Task: estimate the r2SCAN+rVV10 result for RbPrSe2 (space group R-3m) (remark: 4f levels left out).
Answer: calculated lowest direct bandgap 2.68 eV

Task: estimate the r2SCAN + spin-orbit coupling result for conduction electrons in Ga1 I1 Y1 (space group P-3m1) (remark: The undoped crystal's own electrons and holes change the coefficient by 10 μV/K or more up to 10²⁰ per cm³ at 300 K, up to 10²¹ at 600 K and up to 10²¹ at 900 K, and the second set's often at heavier doping and lower temperature too. Those values hang on the overlap, and on giving electrons and holes the same relaxation time. r2SCAN can close a real gap. HSE06 gives these bands no gap).
Answer: thermopower at 600 K for a doping level of 1e+18 cm⁻³ -66 μV/K, thermopower at 600 K for a doping level of 1e+19 cm⁻³ -66 μV/K, thermopower at 600 K for a doping level of 1e+20 cm⁻³ -65 μV/K and thermopower at 600 K for a doping level of 1e+21 cm⁻³ -46 μV/K

Q: What does DFT (r2SCAN) give for Gd3 In1 O6 (space group R-3) (absolute temperature 300 K)?
A: The a-axis lattice thermal conductivity of a single 100 nm grain is 5.5 W/(m K), the intragranular κ<sub>lat</sub> along the b axis (grain size 100 nm) is 5.5 W/(m K) and the c-axis κ<sub>ph</sub> within one 100 nm crystallite is 4.7 W/(m K).

Q: What does DFT (r2SCAN) give for ZnIn2Se3S (space group P1)?
A: The NLO coefficient d<sub>powder</sub> is 28.3 pm/V, the max. d<sub>SHG</sub> (all polarizations parallel) is 42.2 pm/V and the Miller's delta is 0.165 pm/V.

Q: What does DFT (r2SCAN) give for Ag1 Ca1 F1 Te1 (space group P4/nmm)?
A: The frequency of the strongest Raman-active phonon is 213 cm^-1, the percentage share of the strongest Raman line in the spectrum's area is 25, the scattering efficiency of the strongest Raman line is 350 ×10⁻⁹ per cm per sr, the Raman scattering efficiency integrated over the whole spectrum is 1400 ×10⁻⁹ per cm per sr and the isotropic average of the electronic dielectric tensor is 6.09.

Q: What does HSE06 + spin-orbit coupling give for conduction electrons in ordered W<sub>0.875</sub>Mo<sub>0.125</sub>Se<sub>2</sub> (space group P-6m2)?
A: The thermopower at 600 K for a doping level of 1e+18 cm⁻³ is -662 μV/K, the thermopower at 600 K for a doping level of 1e+19 cm⁻³ is -465 μV/K, the thermopower at 600 K for a doping level of 1e+20 cm⁻³ is -271 μV/K and the thermopower at 600 K for a doping level of 1e+21 cm⁻³ is -110 μV/K.

Q: What does DFT (r2SCAN) give for Co2 In1 Sm1 (space group Pmma) (remark: has imaginary modes)?
A: The softest phonon mode frequency (negative if unstable) is -89 cm^-1 and the ω<sub>max</sub> is 258 cm^-1.

Task: estimate the r2SCAN+rVV10 result for As1 Cd1 Sb1 Sn1 (space group I2<sub>1</sub>2<sub>1</sub>2<sub>1</sub>) (absolute temperature 600 K).
Answer: frequency below which phonons contribute 50% of κ<sub>L</sub> 25 cm^-1 and frequency below which phonons contribute 90% of κ<sub>L</sub> 83 cm^-1